According to DFT-PBEsol, Fe2P2O7 [C2/m] has a mean distance from the P site to its 4 nearest neighbours of 1.543 Å.
According to DFT-r2SCAN, Ga2AlPTe3 [Cm] has a mean distance from the P site to its 4 nearest neighbours of 2.423 Å.